Computed values

r2SCAN meta-GGA gives FeO2Cl [C2/m] a ⟨d⟩ from the Cl site to its 2 NNs of 2.106 Å.